Simulation summary

crystal	symmetry	case	theory	remark	surface energy σ [J m⁻²]
NaCNS(010) surface	Pnma, No. 62	10.0-Å-thick slab	r2SCAN+D3(BJ)	-	0.3
Hf3N2(10-11) surface	R-3c, No. 167	4.6-Å-thick slab	r²SCAN	-	2.3
Pd6CuAl2(100) surface	Fmmm, No. 69	8.0-Å-thick slab	BLYP	doubtful: it includes the strain energy of another functional's geometry	1.0
Ca2Ag(100) surface	I4/mmm, No. 139	5.5-Å-thick slab	MACE-MPA-0 (machine-learned potential)	-	0.6
Ag2Ga2SSe3	C2	(100) surface, 5.4 Å film	rev-vdW-DF2	doubtful: it includes the strain energy of another functional's geometry	0.8
Pb4SSe3	C2/m	(010) surface, 10.7 Å film	SCAN	doubtful: it includes the strain energy of another functional's geometry	0.5
Ti6CuGa2(10-10) surface	P-62m, No. 189	12.6-Å-thick slab	vdW-DF3-opt2	doubtful: it includes the strain energy of another functional's geometry	2.2
Ca3Zn2Ga(110) surface	P4/mmm, No. 123	7.6-Å-thick slab	PET-OMat-S (machine-learned potential)	-	0.6
silver(I) selenide(001) surface	Pnma, No. 62	13.8-Å-thick slab	LDA	doubtful: it includes the strain energy of another functional's geometry	0.4
SrScIn(100) surface	P4/nmm, No. 129	4.9-Å-thick slab	rMS-RPBEl	doubtful: it includes the strain energy of another functional's geometry	0.8
ZrNiCuSi2(100) surface	I-4m2, No. 119	5.6-Å-thick slab	HISS+SOC	doubtful: it includes the strain energy of another functional's geometry	2.4
BaPtGa(001) surface	P213, No. 198	10.2-Å-thick slab	HSE	doubtful: it includes the strain energy of another functional's geometry	0.7
UFe2Si2(100) surface	I4/mmm, No. 139	3.9-Å-thick slab	vdW-DF-cx+SOC	doubtful: it includes the strain energy of another functional's geometry	2.3
Ti5In(010) surface	Amm2, No. 38	5.9-Å-thick slab	GGA-PBEsol	doubtful: the cells may differ in a second way, such as a distortion that only some of them made, so their differences needn't come from the stated change	1.6
NiGeO3(0001) surface	R-3, No. 148	4.5-Å-thick slab	CHGNet 0.3.0 (machine-learned potential)	-	0.6
ordered MgS0.5Se0.5(010) surface	Pmmn, No. 59	5.3-Å-thick slab	GGA-PBEsol	-	0.4